Simulation summary

HISS gives antisite zinc on the gallium sublattice neighboring silicon at the gallium position in InGaZnO4 (indium gallium zinc oxide) (P2/m) (ordered cation arrangement, net magnetization 1 μB (q = +1), 0 μB (q = 0)) (remark: such values missed their lab check) a vertical emission energy if radiative (electron capture at charge +1) of 1.82 eV and a vertical photoionization energy (hole release from charge +1) of 2.22 eV. HSE06 gives N on O's site next to Ta on Hf's site in monoclinic HfO2 (P21/c) (on the O site with 3 Hf neighbours at a mean 2.08 Å, net spin 1 μB at charge +3 and 0 μB at charge +2, in a metastable form at charge +2) (remark: one charge is never the lowest (negative U); the pair isn't bound at some charges; the host also self-traps holes; such energies were too low in their lab check) a vertical emission energy if radiative (hole capture at charge +2) of 0.47 eV and a vertical photoionization energy (hole release from charge +3) of 3.07 eV. DD-r2SCAN gives gold at the zirconium position in m-ZrO2 (spin-polarized, total moment 0 μB at charge state -1 and 1 μB at charge state -2) (remark: such values missed their lab check) a vertical emission energy if radiative (electron capture at charge -1) of 1.02 eV and a vertical photoionization energy (electron release from charge -2) of 3.76 eV. r²SCAN gives a fluorine interstitial neighboring a substitutional zinc atom in Si (spin-polarized, total moment 1 μB at charge state 0 and 0 μB at charge state -1) (remark: such energies were too low in their lab check) a vertical emission energy if radiative (electron capture at charge 0) of 0.39 eV and a vertical photoionization energy (hole release from charge 0) of 0.38 eV.